Simulation summary

Formula; Symmetry; Case; Functional; Remark; Result
4H-CSi; -; P substituting for Si next to Sc substituting for Si (P_Si–Sc_Si), 4H polytype, charge +1, spin 1/2, on the quasi-cubic site of Si and the quasi-cubic site of Si, about C1 symmetry, nucleus: C with 4 Si at 1.88 to 1.90 Å, 2.8 Å from the atom with the most spin; r2SCAN on HSE06 geometries; -; Voronoi atomic spin population ρ 0.074 electrons
AsGa; -; B substituting for Ga next to antisite Ga on the As sublattice (B_Ga–Ga_As), charge +1, spin 1/2, about Cs symmetry, nucleus: Ga with 4 As at 2.45 to 2.48 Å, 6.08 Å from the atom with the most spin, mean of 2 alike; PBEsol on HSE06 geometries; probably depends on the cell's size; Voronoi atomic spin population ρ 0.013 electrons
cubic O3Y2; -; Zr substituting for Y next to an O self-interstitial (Zr_Y–O_i), charge 0, spin 1/2, on the Y site with 6 O at a mean 2.28 Å, about C1 symmetry, nucleus: Y with 7 O at 2.24 to 2.48 Å, 2.3 Å from the atom with the most spin; HSE06; this charge is never the stable one; "Voronoi atomic spin population ρ -0.006 electrons; site-projected net spin of s character (PAW sphere) -0.002 electrons; p-orbital spin population in the atom's PAW sphere -0.003 electrons; atomic d spin population ρ_d (PAW sphere) -0.006 electrons; f-orbital spin population in the atom's PAW sphere 0.001 electrons"
bixbyite In2O3; Ia-3, cubic; Hf substituting for In next to Mg substituting for In (Hf_In–Mg_In), charge +1, spin 1/2, on the In site with 6 O at a mean 2.18 Å and the In site with 6 O at a mean 2.19 Å, about C1 symmetry, nucleus: Hf with 6 O at 2.04 to 2.18 Å, part of the defect, 4.98 Å from the atom with the most spin; r2SCAN on HSE06 geometries; -; Voronoi atomic spin population ρ 0.000 electrons
monoclinic HfO2; P21/c; Nb on Hf's site next to Sr on Hf's site, charge 0, spin 1/2, about C1 symmetry, nucleus: Hf with 7 O at 2.02 to 2.46 Å, 2.03 Å from the atom with the most spin; DD-PBE0 on HSE06 geometries; this charge is never the stable one; Voronoi atomic spin population ρ -0.015 electrons
wurtzite ZnO; P63mc; Pd on Zn's site, charge +1, spin 3/2, about C3v symmetry, nucleus: Pd with 4 O at 2.03 to 2.06 Å, part of the defect and with the most spin; HSE06; -; "Voronoi atomic spin population ρ 1.694 electrons; site-projected net spin of s character (PAW sphere) -0.008 electrons; p-orbital spin population in the atom's PAW sphere 0.034 electrons; atomic d spin population ρ_d (PAW sphere) 1.562 electrons; f-orbital spin population in the atom's PAW sphere 0.002 electrons"
β-N4Si3; -; O substituting for N next to antisite Si on the N sublattice (O_N–Si_N), charge -1, spin 1/2, on the N site with 3 Si at a mean 1.74 Å and the N site with 3 Si at a mean 1.74 Å, about C1 symmetry, nucleus: Si with 3 Si at 2.17 to 2.19 Å, part of the defect, 2.54 Å from the atom with the most spin; HSE06; -; "Voronoi atomic spin population ρ 0.112 electrons; site-projected net spin of s character (PAW sphere) 0.015 electrons; p-orbital spin population in the atom's PAW sphere -0.004 electrons; atomic d spin population ρ_d (PAW sphere) 0.022 electrons"
A-type La2O3; -; Ge substituting for La next to N substituting for O (Ge_La–N_O), charge +1, spin 1/2, on the O site with 4 La at a mean 2.39 Å, about C1 symmetry, nucleus: La with 7 O at 2.40 to 2.75 Å, 4.98 Å from the atom with the most spin; DD-PBE0 on HSE06 geometries; this charge is never the stable one; Voronoi atomic spin population ρ 0.005 electrons
Ge; -; substitutional C atom next to a substitutional N atom (C_Ge–N_Ge), at the measured lattice, charge 0, spin 1/2, about C3v symmetry, nucleus: Ge with 4 Ge at 2.44 to 2.47 Å, 3.54 Å from the atom with the most spin, mean of 3 alike; r2SCAN on HSE06 geometries; -; Voronoi atomic spin population ρ 0.042 electrons
m-O2Zr; -; Sr substituting for Zr (Sr_Zr), charge -1, spin 1/2, about C1 symmetry, nucleus: Zr with 7 O at 2.03 to 2.32 Å, 3.92 Å from the atom with the most spin; r2SCAN on HSE06 geometries; this charge is never the stable one; Voronoi atomic spin population ρ 0.006 electrons
diamond cubic Si; Fd-3m; Cl on Si's site, charge 0, spin 1/2, about C1 symmetry, nucleus: Si with 4 Si at 2.35 to 2.36 Å, 6.82 Å from the atom with the most spin; DD-PBE0 on HSE06 geometries; may be spin-contaminated; Voronoi atomic spin population ρ 0.028 electrons
beta-Ga2O3; C2/m, monoclinic; Li substituting for Ga next to Ti substituting for Ga (Li_Ga–Ti_Ga), charge 0, spin 1/2, on the Ga site with 4 O at a mean 1.84 Å and the Ga site with 6 O at a mean 2.00 Å, about C1 symmetry, nucleus: Ti with 6 O at 1.75 to 2.21 Å, part of the defect, 4.52 Å from the atom with the most spin; r2SCAN on HSE06 geometries; -; Voronoi atomic spin population ρ 0.000 electrons
quartz (O2Si); P3_221, trigonal; Hf substituting for Si next to N substituting for O (Hf_Si–N_O), charge +1, spin 1, about C1 symmetry, nucleus: Hf with 5 O at 1.88 to 2.86 Å and 1 N at 2.33 Å, part of the defect, 2.33 Å from the atom with the most spin; HSE06; -; "Voronoi atomic spin population ρ -0.021 electrons; site-projected net spin of s character (PAW sphere) -0.001 electrons; p-orbital spin population in the atom's PAW sphere -0.001 electrons; atomic d spin population ρ_d (PAW sphere) -0.021 electrons"
HfZrO4; Pc; La on Zr's site next to La on Zr's site, polar orthorhombic phase, Hf and Zr in alternate (001) planes, charge -1, spin 1/2, about C1 symmetry, nucleus: La with 8 O at 2.30 to 2.85 Å, part of the defect, 2.3 Å from the atom with the most spin; DD-PBE0 on HSE06 geometries; this charge is never the stable one; Voronoi atomic spin population ρ 0.033 electrons
rutile GeO2; P4_2/mnm, tetragonal; Al substituting for Ge next to N substituting for O (Al_Ge–N_O), charge +1, spin 1/2, about C1 symmetry, nucleus: Ge with 5 O at 1.84 to 1.92 Å and 1 N at 1.94 Å, 1.94 Å from the atom with the most spin; PBEsol on HSE06 geometries; this charge is never the stable one; Voronoi atomic spin population ρ -0.003 electrons
rutile O2Ti; P4_2/mnm, tetragonal; Ru substituting for Ti (Ru_Ti), charge 0, spin 1, about D2h symmetry, nucleus: Ti with 6 O at 1.91 to 1.99 Å, 3.59 Å from the atom with the most spin, mean of 4 alike; HSE06; -; "Voronoi atomic spin population ρ 0.009 electrons; p-orbital spin population in the atom's PAW sphere 0.001 electrons; atomic d spin population ρ_d (PAW sphere) 0.008 electrons"
zircon-type HfO4Si; -; F substituting for O next to N substituting for O (F_O–N_O), charge -1, spin 1/2, about Cs symmetry, nucleus: Si with 1 N at 1.63 Å, 2 O at 1.65 Å and 1 Si at 2.64 Å, with the most spin; DD-PBE0 on HSE06 geometries; this charge is never the stable one; Voronoi atomic spin population ρ 0.405 electrons
AlN; -; Cd substituting for Al (Cd_Al), charge 0, spin 1/2, about C3v symmetry, nucleus: Cd with 4 N at 2.12 to 2.26 Å, part of the defect, 2.26 Å from the atom with the most spin; r2SCAN on HSE06 geometries; -; Voronoi atomic spin population ρ 0.056 electrons
zinc-blende Si0.5Ge0.5; -; Fe substituting for Si (Fe_Si), an ordered alloy, charge -2, spin 2, about Td symmetry, nucleus: Ge with 4 Si at 2.40 Å, 9.09 Å from the atom with the most spin, mean of 12 alike; HSE06; -; "Voronoi atomic spin population ρ -0.002 electrons; site-projected net spin of s character (PAW sphere) -0.001 electrons; p-orbital spin population in the atom's PAW sphere 0.001 electrons"
rutile SnO2; P42/mnm; In on Sn's site, charge +1, spin 1, about C2v symmetry, nucleus: Sn with 6 O at 2.04 to 2.07 Å, 4.76 Å from the atom with the most spin, mean of 2 alike; HSE06; -; Voronoi atomic spin population ρ 0.000 electrons
GaN; -; Mn substituting for Ga next to Sn substituting for Ga (Mn_Ga–Sn_Ga), charge +1, spin 2, about C1 symmetry, nucleus: Ga with 4 N at 1.94 to 1.95 Å, 3.18 Å from the atom with the most spin; r2SCAN on HSE06 geometries; -; Voronoi atomic spin population ρ 0.012 electrons
C; Fd-3m; Ti on C's site, charge +1, spin 1/2, about C1 symmetry, nucleus: Ti with 12 C at 1.81 to 2.61 Å, part of the defect and with the most spin; HSE06; -; "Voronoi atomic spin population ρ 0.200 electrons; site-projected net spin of s character (PAW sphere) 0.002 electrons; p-orbital spin population in the atom's PAW sphere 0.027 electrons; atomic d spin population ρ_d (PAW sphere) 0.230 electrons"
zircon-type O4SiZr; -; missing O atom next to a H interstitial defect (V_O–H_i), charge -2, spin 1/2, about C1 symmetry, nucleus: Zr with 1 H at 1.87 Å and 6 O at 2.23 to 2.66 Å, with the most spin; HSE06; -; "Voronoi atomic spin population ρ 0.405 electrons; site-projected net spin of s character (PAW sphere) 0.029 electrons; p-orbital spin population in the atom's PAW sphere 0.001 electrons; atomic d spin population ρ_d (PAW sphere) 0.286 electrons; f-orbital spin population in the atom's PAW sphere 0.001 electrons"